crystal, space group, system, functional, result, expt.
B2 TiCo, No. 221, "Sc_Ti center, 1 in 16", DFT-PBEsol, energy of substitution 0.16 eV, -
trigonal PbSn2S3, No. 164, -, DFT-r2SCAN, calculated highest occupied to lowest unoccupied eigenvalue gap 0.000 eV, -
orthorhombic Cs2AgCl, No. 63, "(001) face, 9.8 Å film", AM05, E_vac − E_CBM 1.10 eV, -
tetragonal HfFeGe, No. 129, "(001) face, 12.4 Å film", DFT-HSE06, calculated Eg 0.00 eV, -
Al2TeSe, -, sheet, WC, E_vac − E_CBM 3.48 eV, -
wurtzite BN, -, "Sb_B center, 1 in 24", DD-RSH-CAM, calculated widest gap in the density of states around EF 4.001 eV; calculated highest occupied to lowest unoccupied eigenvalue gap 2.642 eV, "undoped BN (phase not stated): band gap = 6.4 eV (300 K, indirect)"
tetragonal PdPtGe, No. 119, -, PET-MAD-S 1.6 (machine-learned potential), lowest Γ-point phonon frequency excluding acoustic modes (imaginary reported as negative) 122.2 cm⁻¹, -
cubic TiMn4Al, No. 216, -, vdW-DF2, DOS within ~0.4 eV of EF 1.263 states/eV per atom, -